crystal  theory  remark  terrace migration energy for hopping, upper terrace [eV]  edge-diffusion activation barrier at the lower step edge (hop mechanism) [eV]  energy barrier for an adatom at the upper step edge to hop down to the lower terrace [eV]  Schwoebel barrier for hopping over the step edge (descent saddle less terrace saddle) [eV]  E_ex for descent of the step (from the upper edge) [eV]  E_ES (exchange), descent saddle relative to terrace saddle [eV]
a single Cu adatom at a B step (with a triangular microfacet), with Ru in every second site of its edge, of Cu(111)  DFT (PBEsol)  the same calculation in r2SCAN+rVV10 missed its lab check on barriers; the added element's arrangement is assumed  0.059  0.397  0.381  0.107  0.084  -0.190
Rh/Rh(111), single adatom at an A-type step with alternating Rh and Bi edge atoms  RPBE  the same calculation in r2SCAN+rVV10 missed its lab check on barriers; the adatom is metastable, as it's lower once it enters or rearranges the surface; the added element's arrangement is assumed  0.119  0.567  1.028  1.022  0.219  0.212